trigonal AuBa6Ni (P-31c), (10-10) face, 13.3 Å thin film / MS1 / E_vac − E_F: 2.29 eV
trigonal HfNTi (P3m1) / SG4 / near-Fermi-level density of states (DOS, window half-width ≈ 0.4 eV): 0.777 states/eV per atom
monoclinic AuCu2Pd2 (C2/m) / PET-MAD-S 1.6 (machine-learned potential) / lowest optical-branch frequency at the BZ center (negative for an imaginary mode): 97.30 cm-1
monoclinic AlAsIn3N3 (Pm), neutral In vacancy (site 3 of 3), 32-atom supercell / LDA / near-Fermi-level density of states (DOS, window half-width ≈ 0.4 eV): 0.201 states/eV per atom
tetragonal Cl5Cs2GeI (I4mm) / mBEEF / average electron effective mass: 0.63 mₑ
orthorhombic AlPdPt2Ti3Zn2 (Amm2), (010) face, 6.4 Å thin film / r2SCAN / surface formation energy: 2.23 J/m2
hexagonal Cd3Gd (P6_3/mmc), (0001) face, 4.9 Å thin film / HSE06 / near-Fermi-level density of states (DOS, window half-width ≈ 0.2 eV): 0.483 states/eV per atom / spin polarisation near the Fermi level: 14.60 % / largest single-site spin moment (m_max): 7.453 Bohr magnetons
cubic AuMn2S4 (Fd-3m), substitutional Bi impurity at the Au site, 1 of 4 replaced / HISS / near-Fermi-level density of states (DOS, window half-width ≈ 0.4 eV): 0.308 states/eV per atom / spin polarisation near the Fermi level: 96.96 % / M_tot per cell: 30 Bohr magnetons / largest single-site spin moment (m_max): 4.299 Bohr magnetons